crystal, system, method, remark, result
amorphous 3:1:1 indium-gallium-zinc oxide, "O atom (bonded to 3 In and 1 Zn; 3.32 Å from the defect) at an O vacancy (charge +2; the missing O was bonded to 3 In and 1 Ga; nearest metals Ga at 2.1 Å, In at 2.5 Å, In at 2.5 Å, In at 2.7 Å and In at 3.3 Å)", r²SCAN, "not checked against measurements; a learned potential made the glass; without the cell's charged background, about 0.2 eV higher per unit of positive charge; with the core hole its sign may differ", "initial-state O 1s binding energy relative to the average for oxygen in the defect-free film -0.17 eV; O 1s binding energy shift in the initial-state approximation, relative to the same atom without the defect 0.15 eV"
SeO(OH)⁺ + O + 2e⁻ channel in electron ionization of gaseous SeO2(OH), -, r2SCAN-D4//ωB97X-D3(BJ), not checked against measurements, thermochemical threshold E_th(0 K) 11.84 eV